Computed values

According to r2SCAN, fct CoPt (remark: doubtful: it includes the strain energy of another functional's geometry) has a relative energy E_rel vs. the CsCl-type polymorph of -125.7 meV/atom. According to SevenNet-l3i5 (machine-learned potential), MnPd (No. 166) (remark: not the ground state) has a relative energy E_rel vs. the CsCl-type polymorph of 253.6 meV/atom. At the MEAM (force field) level, CuZr (No. 8) shows a relative energy E_rel vs. the CsCl-type polymorph of -34.73 meV/atom. At the r2SCAN level, NaBr (P63/mmc) (started as P-62m) shows a relative energy E_rel vs. the CsCl-type polymorph of -94.67 meV/atom.